Computed values

Crystal; Symmetry; Functional; Result; experiment
Sr4NiO6; No. 167; DFT-r2SCAN; "density 5.36 g/cm³; energy above competing phases 18 meV/atom; cohesive energy 5.12 eV/atom"; -
La2Pd; No. 12; BEEF-vdW; "density 6.94 g/cm³; states at Fermi level 1.26 per eV per atom"; -
Ta2Pd3Te5; Pnma; rev-vdW-DF2; "density 8.95 g/cm³; energy above competing phases -4 meV/atom; states at Fermi level 0.21 per eV per atom"; -
MgZrS2; No. 194; DFT-r2SCAN; "density 4.21 g/cm³; energy above competing phases 75 meV/atom; cohesive energy 5.02 eV/atom"; -
In2ThBr6; No. 15; r2SCAN+rVV10; "density 5.47 g/cm³; energy above competing phases -3 meV/atom; cohesive energy 3.69 eV/atom"; -
PbCe2ThGe4O16; No. 1; DFT-r2SCAN; "density 6.96 g/cm³; energy above competing phases 113 meV/atom; cohesive energy 5.61 eV/atom"; -
Sc6HfSe8; No. 225; DFT-r2SCAN; "density 5.62 g/cm³; energy above competing phases 52 meV/atom; cohesive energy 5.18 eV/atom; states at Fermi level 0.56 per eV per atom"; -
Be2PN3; No. 9; DFT-r2SCAN; "density 3.24 g/cm³; cohesive energy 5.39 eV/atom"; -
cubic antiperovskite Ba3BiN; -; DFT-r2SCAN; "density 6.17 g/cm³; energy above competing phases 61 meV/atom; cohesive energy 3.61 eV/atom"; -
Li6SrCa3P2N8; No. 164; DFT-r2SCAN; "density 3.13 g/cm³; energy above competing phases 33 meV/atom; cohesive energy 4.10 eV/atom"; -
Sc4Si3; No. 220; DFT-r2SCAN; "density 3.20 g/cm³; energy above competing phases 63 meV/atom; cohesive energy 5.07 eV/atom; states at Fermi level 0.13 per eV per atom"; -
MoAlGe; No. 63; DFT-r2SCAN; "density 7.17 g/cm³; energy above competing phases 136 meV/atom; cohesive energy 4.49 eV/atom; states at Fermi level 0.65 per eV per atom"; -
Zr25Te48; No. 143; DFT-r2SCAN; "density 5.99 g/cm³; energy above competing phases 26 meV/atom; cohesive energy 4.48 eV/atom; states at Fermi level 0.25 per eV per atom"; -
Ag2Ga3AlO6(OH)2; No. 6; DFT-r2SCAN; "density 5.96 g/cm³; energy above competing phases 20 meV/atom; cohesive energy 4.57 eV/atom"; -
Sr2DySbO6; P21/c; DFT-r2SCAN; "density 6.56 g/cm³; energy above competing phases -72 meV/atom"; Sr2DySbO6 (tetragonal): density 6.64 g/cm³
Mg8Mo16PoO55; P1; DFT-HSE06; density 3.57 g/cm³; -
beryllium aluminate (BeAl2O4); No. 227; r2SCAN+rVV10; "density 3.72 g/cm³; energy above competing phases 54 meV/atom; cohesive energy 6.49 eV/atom"; BeAl2O4 (chrysoberyl, Pnma): density 3.73 g/cm³ (from specific gravity)
Hf3Nb2Sb3; I4cm; DFT-r2SCAN; "density 10.84 g/cm³; energy above competing phases 120 meV/atom; cohesive energy 5.35 eV/atom; states at Fermi level 0.51 per eV per atom"; -
Li3TaSe4; No. 215; r2SCAN+rVV10; "density 3.63 g/cm³; energy above competing phases 51 meV/atom; cohesive energy 4.12 eV/atom"; -
Re3TcC2; Pmc21; DFT-r2SCAN; "density 16.44 g/cm³; energy above competing phases -4 meV/atom; cohesive energy 7.44 eV/atom; states at Fermi level 0.25 per eV per atom"; -
NiSn2F6; No. 205; r2SCAN+U; "density 4.39 g/cm³; energy above competing phases 28 meV/atom"; -
Sc2Ga5RhO12; No. 2; DFT-r2SCAN; "density 5.41 g/cm³; energy above competing phases 11 meV/atom; cohesive energy 5.46 eV/atom"; -
Hg2ZnO3; Cmc21; DFT-r2SCAN; "density 9.26 g/cm³; energy above competing phases 115 meV/atom; cohesive energy 2.52 eV/atom"; -
ilmenite-type ZnGeO3; R-3; DFT-r2SCAN; "density 6.25 g/cm³; energy above competing phases 16 meV/atom; cohesive energy 4.50 eV/atom"; -
ScNb3Si4Se4; No. 99; r2SCAN+rVV10; "density 5.62 g/cm³; energy above competing phases 114 meV/atom; cohesive energy 5.42 eV/atom; states at Fermi level 0.32 per eV per atom"; -
BiSb3S6; No. 11; r2SCAN+rVV10; "density 4.97 g/cm³; energy above competing phases 33 meV/atom; cohesive energy 3.26 eV/atom"; -
RuTe2; Pa-3; r2SCAN+rVV10; "density 8.96 g/cm³; energy above competing phases -411 meV/atom; cohesive energy 4.31 eV/atom"; density 9.066 g/cm³ (pyrite)
TmAgS2; No. 62; DFT-r2SCAN; "density 6.45 g/cm³; energy above competing phases -18 meV/atom"; -
Cs2TeO3; P321; DFT-r2SCAN; "density 4.59 g/cm³; energy above competing phases -121 meV/atom; cohesive energy 3.64 eV/atom"; -
Nd2CuGa3; No. 44; DFT-PBEsol; "density 7.29 g/cm³; energy above competing phases 30 meV/atom; states at Fermi level 0.84 per eV per atom"; -
Tl2Ba5Mn5(SO4)12; No. 3; r2SCAN+U; "density 4.03 g/cm³; energy above competing phases 28 meV/atom"; -
cobalt(II) sulfide (CoS); No. 160; DFT-r2SCAN; "density 5.74 g/cm³; energy above competing phases 142 meV/atom; cohesive energy 4.21 eV/atom; states at Fermi level 0.36 per eV per atom"; CoS (P63/mmc): density 5.45 g/cm³ (sulfur-rich CoS1+x, x = 0.04-0.13), cohesive energy 805 kJ/mol (heats of formation)